Within HSE06, CdPbSTe (R3m, No. 160) ((0001) biaxial strain, ε = +3%) is found to have a theoretical band gap of 0.73 eV.

Pd$_{8}$Sc (I4/mmm, No. 139) was studied in r2SCAN, where its theoretical band gap equals 0.00 eV.

Within r2SCAN, VTiSnN$_{4}$ (Cmc2$_{1}$, No. 36) is found to have a theoretical band gap of 0.00 eV.

Within r2SCANh, Ag$_{4}$Sc$_{4}$Te$_{7}$Se (R3m, No. 160) (with the lattice vectors of Sc$_{4}$In$_{4}$Te$_{7}$Se) is found to have a theoretical band gap of 1.04 eV.

Within LDA, CoPtFe$_{3}$Mn (Pmm2, No. 25) (remark: doubtful) is found to have a theoretical band gap of 0.00 eV.

AlCr (Fd$\bar{3}$m, No. 227) ((110) biaxial strain, ε = +3%) was studied in HSE06, where its theoretical band gap equals 0.38 eV.

Within rSCAN, MoZr$_{2}$C$_{2}$ (P$\bar{6}$m2, No. 187) (with the lattice vectors of Ti$_{2}$MoC$_{2}$) is found to have a theoretical band gap of 0.00 eV.

Within vdW-DF, Sc2Ti2Ir3 (R-3m) (+3% uniaxial strain along [1-100]) is found to have a theoretical band gap of 0.00 eV.